Calculated properties

CdBr2 in R-3m, no. 166, 2D sheet, 4-layer stack by optB86b-vdW → E_vac − E_VBM 7.35 eV
WRuO5 in Amm2, no. 38, sulfur replacing oxygen (next to 2 Ru and 1 W), substituted fraction x = 1/20 by HSE06 (remark: doubtful: the cells may differ in a second way, such as a distortion that only some of them made, so their differences needn't come from the stated change) → mean density of states in a window of roughly ±0.4 eV centred on EF 0.133 states/eV per atom
RuCu7V in Imm2, no. 44 by HSE06 → mean density of states in a window of roughly ±0.4 eV centred on EF 0.330 states/eV per atom
Ni4Pt4Mg in I4/mmm, no. 139 by r²SCAN → mean density of states in a window of roughly ±0.4 eV centred on EF 0.901 states/eV per atom, spin polarisation of the electronic states near the Fermi level -50.02 %, largest local magnetic moment (spin contribution) 0.832 μB
PtTiO4(110) slab in I4_1md, no. 109, film thickness 13.8 Å by HSE12+SOC → calculated electronic band gap 2.39 eV
MoW2Ta in P4/mmm, no. 123, niobium replacing tantalum, substituted fraction x = 1/8 by optB88-vdW (remark: doubtful: it includes the strain energy of another functional's geometry) → energy of substitution 0.18 eV
In2Au3Pt in C2/m, no. 12 by PBEsol (remark: without LO-TO splitting) → highest optical phonon frequency at Γ 181 1/cm
In2Ag2SSe3 in C2, no. 5, chlorine replacing sulfur, substituted fraction x = 1/4 by r²SCAN → a 13.31 Å, unit cell dimension b 6.147 Å, unit cell dimension c 6.087 Å, mean distance between the dopant and its 4 nearest neighbours 2.869 Å, volumetric strain based on volume per atom 2.296 %
GaAgAu2Ba in I-4m2, no. 119, neutral gallium vacancy, 25-atom supercell, referenced to the pure elements by HSE06 (remark: doubtful: it includes the strain energy of another functional's geometry) → formation energy E_f 0.76 eV
Cs3SO4F in P-43m, no. 215, neutral oxygen interstitial, 36-site supercell by DSH (remark: doubtful: the run may have ended in a false, metastable or unconverged electronic or spin state) → calculated maximum gap around the Fermi energy 4.428 eV, calculated electronic gap between occupied and empty levels 0.000 eV
RbK2SbBr6 in R3, neutral Sb vacancy, 40-atom cell by HSE06 → calculated maximum gap around the Fermi energy 2.294 eV, calculated electronic gap between occupied and empty levels 1.525 eV, total magnetic moment per cell 3 μB, largest local magnetic moment (spin contribution) 0.373 μB
wurtzite HgSe in P63mc by Stillinger-Weber (force field) → B0 52 GPa; vs observed: HgSe (zincblende, F-43m): bulk modulus 50 GPa
Ti3Si5C8 in Cm, no. 8, aluminum replacing silicon (site 5 of 5), substituted fraction x = 1/10 by HSE06 → calculated maximum gap around the Fermi energy 1.925 eV, calculated electronic gap between occupied and empty levels 0.000 eV
AlGa3N2P2 in P1, no. 1, neutral phosphorus vacancy (site 4 of 4), 32-site supercell by HSE06 → calculated electronic gap between occupied and empty levels 0.000 eV
La4AsTe7 in P-4m2, neutral Te interstitial, 24-atom cell, from the pure elements by PBEsol → formation energy E_f 3.57 eV
Cu3AgNi(11-20) slab in R3m, no. 160, film thickness 3.9 Å by r²SCAN → surface energy σ 1.58 J/m^2
SrLiP in P6_3/mmc, no. 194, neutral phosphorus vacancy, 24-site supercell by r²SCAN → calculated maximum gap around the Fermi energy 0.727 eV, calculated electronic gap between occupied and empty levels 0.000 eV
Hf6NO in R-3, neutral Hf vacancy, 32-atom cell by r2SCAN+SOC → mean density of states in a window of roughly ±0.4 eV centred on EF 0.571 states/eV per atom
Cd3LiCsO4 in Cm, no. 8, neutral cadmium vacancy (site 3 of 3), 27-atom supercell, referenced to the pure elements by PBEsol → formation energy E_f 4.01 eV
LaAs2(001) slab in P2_1/c, no. 14, film thickness 10.2 Å by LDA → conduction band minimum below the vacuum level 3.41 eV
Cu4IrHf in F-43m, no. 216, cobalt replacing iridium, substituted fraction x = 1/4 by PBEsol → energy of substitution 1.21 eV
VCs2Br6 in Fm-3m, no. 225 by r²SCAN → a 10.74 Å
BiY2O2 in I4/mmm, no. 139, zirconium replacing yttrium, substituted fraction x = 1/10 by PET-OMat-S (machine-learned potential) → energy of substitution 1.04 eV
Au8Pt4Ca in C2/m, no. 12 by r²SCAN → a 10.81 Å, unit cell dimension b 9.256 Å, unit cell dimension c 5.585 Å